According to PBEsol, V2Mn3CoSn2 (R3m) has a Hill-averaged shear modulus GH of 97.02 GPa, a Young's modulus (Voigt–Reuss–Hill average) of 253.6 GPa, an elastic stiffness constant C11 of 349.4 GPa, an elastic stiffness constant C12 of 155.7 GPa, an elastic stiffness constant C13 of 151.3 GPa and an elastic stiffness constant C33 of 352.9 GPa. At the PET-OMat-S (machine-learned potential) level, Ge7Si4C3 (R3m) shows a Hill-averaged shear modulus GH of 56.17 GPa, a Young's modulus (Voigt–Reuss–Hill average) of 139.1 GPa, an elastic stiffness constant C11 of 155.8 GPa, an elastic stiffness constant C12 of 45.78 GPa, an elastic stiffness constant C13 of 46.77 GPa and an elastic stiffness constant C33 of 215.2 GPa. According to PET-OMAD-S (machine-learned potential), YScCS (P63mc) has a Hill-averaged shear modulus GH of 82.95 GPa, a Young's modulus (Voigt–Reuss–Hill average) of 199.9 GPa, an elastic stiffness constant C11 of 212.8 GPa, an elastic stiffness constant C12 of 61.77 GPa, an elastic stiffness constant C13 of 56.77 GPa and an elastic stiffness constant C33 of 240.4 GPa. According to Stillinger-Weber (force field), monoclinic Zn4CdSe3Te2 (Cm, monoclinic) has a Hill-averaged shear modulus GH of 29.35 GPa, a Young's modulus (Voigt–Reuss–Hill average) of 77.02 GPa, a Poisson's ratio (Voigt–Reuss–Hill average) of 0.312, a longitudinal wave speed cL in a polycrystal of 4.400 km/s, a shear sound speed (polycrystalline) of 2.301 km/s and a θD^el of 258.9 K. According to MACE-MPA-0 (machine-learned potential), trigonal Al2In2SbAs3 (P3m1, trigonal) has a Hill-averaged shear modulus GH of 24.84 GPa, a Young's modulus (Voigt–Reuss–Hill average) of 64.72 GPa, an elastic stiffness constant C11 of 87.54 GPa, an elastic stiffness constant C12 of 42.47 GPa, an elastic stiffness constant C13 of 30.90 GPa and an elastic stiffness constant C33 of 109.0 GPa. According to PET-OMat-S (machine-learned potential), WTi2SiC4 (P3m1) has a Hill-averaged shear modulus GH of 60.64 GPa, a Young's modulus (Voigt–Reuss–Hill average) of 163.6 GPa, an elastic stiffness constant C11 of 269.7 GPa, an elastic stiffness constant C12 of 116.6 GPa, an elastic stiffness constant C13 of 143.4 GPa and an elastic stiffness constant C33 of 282.3 GPa. According to r2SCAN, LaAsO4 (I41/amd) (on the lattice of LaVO4) has a Hill-averaged shear modulus GH of 37.33 GPa, a Young's modulus (Voigt–Reuss–Hill average) of 100.5 GPa, an elastic stiffness constant C11 of 184.7 GPa, an elastic stiffness constant C12 of 30.87 GPa and an elastic stiffness constant C13 of 80.14 GPa. According to PET-MAD-S 1.6 (machine-learned potential), SrMg2PbGe (I4mm) has a Hill-averaged shear modulus GH of 26.19 GPa, a Young's modulus (Voigt–Reuss–Hill average) of 64.71 GPa, an elastic stiffness constant C11 of 85.33 GPa, an elastic stiffness constant C12 of 10.80 GPa, an elastic stiffness constant C13 of 24.07 GPa and an elastic stiffness constant C33 of 78.71 GPa. At the MACE-MPA-0 (machine-learned potential) level, cubic GaCoW4S8 (F-43m, cubic) shows a Hill-averaged shear modulus GH of 60.07 GPa, a Young's modulus (Voigt–Reuss–Hill average) of 159.9 GPa, an elastic stiffness constant C11 of 234.5 GPa, an elastic stiffness constant C12 of 119.7 GPa, an elastic stiffness constant C44 of 61.92 GPa and a Poisson's ratio (Voigt–Reuss–Hill average) of 0.331. According to PET-OMat-S (machine-learned potential), Fe2Ni2OsIr7 (Cmm2) has a Hill-averaged shear modulus GH of 138.8 GPa, a Young's modulus (Voigt–Reuss–Hill average) of 353.8 GPa, a Poisson's ratio (Voigt–Reuss–Hill average) of 0.274, a longitudinal wave speed cL in a polycrystal of 4.976 km/s, a shear sound speed (polycrystalline) of 2.775 km/s and a θD^el of 385.9 K. According to PBEsol, monoclinic Al2Cs2Se3S (Pm, monoclinic) has a Hill-averaged shear modulus GH of 5.37 GPa, a Young's modulus (Voigt–Reuss–Hill average) of 14.19 GPa, a median photon energy of the optical transitions of 6.325 eV, a Poisson's ratio (Voigt–Reuss–Hill average) of 0.322 and a longitudinal wave speed cL in a polycrystal of 2.460 km/s. According to SevenNet-l3i5 (machine-learned potential), tetragonal Bi2GaIn (P-4m2, tetragonal) has a Hill-averaged shear modulus GH of 9.78 GPa, a Young's modulus (Voigt–Reuss–Hill average) of 27.02 GPa, an elastic stiffness constant C11 of 55.55 GPa, an elastic stiffness constant C12 of 26.81 GPa, an elastic stiffness constant C13 of 32.40 GPa and an elastic stiffness constant C33 of 47.42 GPa. At the PET-MAD-S 1.6 (machine-learned potential) level, tetragonal CuCaAsF (P4/nmm, tetragonal) shows a Hill-averaged shear modulus GH of 31.29 GPa, a Young's modulus (Voigt–Reuss–Hill average) of 81.96 GPa, an elastic stiffness constant C11 of 108.9 GPa, an elastic stiffness constant C12 of 56.16 GPa, an elastic stiffness constant C13 of 58.56 GPa and an elastic stiffness constant C33 of 86.21 GPa. According to CHGNet 0.3.0 (machine-learned potential), rhombohedral TiNiLa2O6 (R-3, rhombohedral) (remark: not the ground state) has a Hill-averaged shear modulus GH of 55.15 GPa, a Young's modulus (Voigt–Reuss–Hill average) of 147.7 GPa, an elastic stiffness constant C11 of 241.7 GPa, an elastic stiffness constant C12 of 130.1 GPa, an elastic stiffness constant C13 of 107.7 GPa and an elastic stiffness constant C33 of 212.3 GPa. At the MACE-MPA-0 (machine-learned potential) level, tetragonal Ga6Ni2Co3Rh (I4/mmm, tetragonal) shows a Hill-averaged shear modulus GH of 49.23 GPa, a Young's modulus (Voigt–Reuss–Hill average) of 134.4 GPa, an elastic stiffness constant C11 of 254.7 GPa, an elastic stiffness constant C12 of 97.22 GPa, an elastic stiffness constant C13 of 148.0 GPa and an elastic stiffness constant C33 of 194.8 GPa. According to PET-MAD-S 1.6 (machine-learned potential), tetragonal Cu8Ge (I4/mmm, tetragonal) has a Hill-averaged shear modulus GH of 50.33 GPa, a Young's modulus (Voigt–Reuss–Hill average) of 133.4 GPa, an elastic stiffness constant C11 of 219.9 GPa, an elastic stiffness constant C12 of 52.30 GPa, an elastic stiffness constant C13 of 110.1 GPa and an elastic stiffness constant C33 of 161.6 GPa.